First-principles data

Task: estimate the DFT (PBEsol) result for AlCdSSb (R3m, no. 160) (remark: without LO-TO splitting).
Answer: highest phonon wavenumber at q = 0 (without LO–TO splitting) 403 cm^-1

Q: What does PBEsol+D3 give for AsIn4P3 (P3m1, no. 156)?
A: The second-order elastic constant C13 is 37.95 GPa, the second-order elastic constant C33 is 131.3 GPa, the second-order elastic constant C44 is 24.07 GPa, the νH is 0.306, the HV (empirical estimate) is 4.492 GPa and the polycrystalline longitudinal elastic wave velocity vl is 4.609 km/s.

Q: What does DFT (PBEsol) give for As4B3Sc (P-4m2, no. 115)?
A: The density of states N(E) averaged over approximately EF ± 0.2 eV is 0.478 states/eV per atom.

Q: What does DFT (LDA) give for CuPtSrZn (R3m, no. 160) (remark: doubtful: it includes the strain energy of another functional's geometry)?
A: The ΔEf is -0.4 eV atom⁻¹.

Task: estimate the optB86b-vdW result for La2P2PtRh (P-6m2, no. 187).
Answer: volume per atom 21 Å³/atom

Task: estimate the DFT (LDA) result for Cl2F4PtRb2 (I4/mmm, no. 139).
Answer: volume per atom 18 Å³/atom

Q: What does DFT (PBEsol) give for BeS (P42/mnm) (-0.5% uniaxial strain along [001])?
A: The elastic strain energy is 0.231 meV atom⁻¹ and the longitudinal stress in uniaxial tension (+) or compression (−) is -0.836 GPa.

Q: What does r2SCAN+D4 give for CdIn2SiO6 (R3)?
A: The minimum optical phonon frequency ω_min at the Γ point (imaginary modes negative) is 105.7 cm^-1, the average high-frequency dielectric constant is 4.176, the n_avg (long-wavelength limit, mean over directions) is 2.044 and the optical anisotropy Δn (ne − no) is -0.058.

Task: estimate the DFT (r2SCAN) result for Mg3S2Se2Zn (R3m, no. 160).
Answer: static dielectric constant ε0 7

Task: estimate the r2SCAN+D3(BJ) result for CF2Sc2 (P-3m1, no. 164).
Answer: volume per atom 12 Å³/atom

Task: estimate the MGGAC result for BaO3Sb (R-3, no. 148).
Answer: me* 0.31 m₀

Task: estimate the hybrid DFT (HSE06) result for Cd5HgSTe5 (P3m1, no. 156).
Answer: theoretical minimum direct band gap 0.854 eV

Q: What does DFT (r2SCAN) give for Ge4SSeTe2 (R3m, no. 160) (under biaxial strain of -1.5% in the (0001) plane)?
A: The elastic strain energy is 3.251 meV atom⁻¹ and the average in-plane stress (tensile positive) is -1.350 GPa.

Q: What does DFT (PBEsol) give for LaLuNb2O8 (Cm, no. 8) (under biaxial strain of -1% in the (001) plane)?
A: The minimum optical phonon frequency ω_min at the Γ point (imaginary modes negative) is 65.97 cm^-1, the average high-frequency dielectric constant is 5.331 and the n_avg (long-wavelength limit, mean over directions) is 2.309.

Q: What does TM give for Hf2Ir3Sc (P4/mmm, no. 123)?
A: The density of states N(E) averaged over approximately EF ± 0.2 eV is 0.588 states/eV per atom.

Q: What does r2SCAN+rVV10 give for F8MoOW (Cm, no. 8) (remark: doubtful: two programs disagree under rVV10)?
A: The max. atomic spin moment ms is 0.967 μ_B.

Task: estimate the N12 result for LiNbO3-type MgO3Ti (R3c, no. 161).
Answer: hole effective mass mh* harmonically averaged over directions 2.069 m₀, arithmetic mean of the Voigt and Reuss shear moduli 83.06 GPa, Young's modulus E in the Hill approximation 214.4 GPa, second-order elastic constant C11 324.2 GPa and second-order elastic constant C12 128.5 GPa

Task: estimate the DFT (PBEsol) result for KSe (Cmce).
Answer: static dielectric constant ε0 8

Task: estimate the GFN1-xTB (tight binding) result for Ge3Si6Sn (I-4m2, no. 119) (-3% uniaxial deformation along [110], cell otherwise fixed).
Answer: elastic strain energy 7.897 meV atom⁻¹ and longitudinal stress in uniaxial tension (+) or compression (−) -3.635 GPa

Task: estimate the hybrid DFT (HSE06) result for Be2Cd2SSe3 (Amm2, no. 38).
Answer: volume per atom 22 Å³/atom

Task: estimate the SOGGA11 result for CScZr3 (Pm-3m, no. 221) (lattice fixed to that of ScZr3O) (remark: doubtful).
Answer: density of states N(E) averaged over approximately EF ± 0.2 eV 0.973 states/eV per atom

Q: What does MACE-MPA-0 (machine-learned potential) give for Au4Ba2GaIn2Zn (C222, no. 21) (ε_biax = +2% in the (001) plane, all other strains zero)?
A: The minimum optical phonon frequency ω_min at the Γ point (imaginary modes negative) is 23.77 cm^-1.

Task: estimate the HSE12s result for CoPt3 (C2/m, no. 12) (ε_biax = +3.6% in the (001) plane, all other strains zero).
Answer: theoretical band-gap energy 0.0 eV

Q: What does hybrid DFT (HSE06) give for AsGa3InP3 (Amm2, no. 38) (remark: without LO-TO splitting)?
A: The highest phonon wavenumber at q = 0 (without LO–TO splitting) is 365 cm^-1.

Task: estimate the DFT (PBEsol) result for CdZr2 (P6_3/mmc, no. 194) (lattice fixed to that of Zr2In).
Answer: density of states N(E) averaged over approximately EF ± 0.2 eV 1.502 states/eV per atom, ħω_p (directional average) 3.338 eV, Drude ħω_p (ab-plane component) 2.951 eV, Drude plasma energy ħω_p along the c axis 4.000 eV, (ρλ)_avg over directions 12.57 10⁻¹⁶ Ω m² and ρλ figure of merit for basal-plane transport 15.51 10⁻¹⁶ Ω m²

Q: What does SCAN give for Au2BaSe4Si (I222, no. 23) (remark: doubtful: it includes the strain energy of another functional's geometry)?
A: The ΔEf is -0.9 eV atom⁻¹.

Task: estimate the DFT (r2SCAN) result for PdPt2As2 (R-3m) (remark: without LO-TO splitting).
Answer: highest phonon wavenumber at q = 0 (without LO–TO splitting) 208 cm^-1

Q: What does OFR2 give for wurtzite CdS (uniaxial strain ∥ [1-100]: -1.5%)?
A: The elastic strain energy is 1.001 meV atom⁻¹ and the longitudinal stress in uniaxial tension (+) or compression (−) is -0.655 GPa.

Task: estimate the DFT (r2SCAN) result for BaPtSiSr (R3m, no. 160).
Answer: basal-plane ρe-ph at 300 K 52.30 micro-ohm cm, phonon-limited electrical resistivity ρc at 300 K 618.7 micro-ohm cm, electron-phonon coupling constant λ 0.324 and electron mean free path λ (300 K) 4.823 nm

Q: What does DFT (PBEsol) give for PbS2Se2Sn5Te2 (Amm2, no. 38)?
A: The ΔEf is -0.4 eV atom⁻¹.

Task: estimate the rVV10 result for CTa2Te2 (R-3m, no. 166).
Answer: density of states N(E) averaged over approximately EF ± 0.2 eV 0.262 states/eV per atom, arithmetic mean of the Voigt and Reuss shear moduli 27.01 GPa, Young's modulus E in the Hill approximation 70.53 GPa, second-order elastic constant C11 198.1 GPa, second-order elastic constant C12 46.09 GPa and second-order elastic constant C13 21.59 GPa

Q: What does DFT (LDA) give for PtS4Se2Ta2 (C2/m, no. 12)?
A: The density of states N(E) averaged over approximately EF ± 0.2 eV is 0.172 states/eV per atom.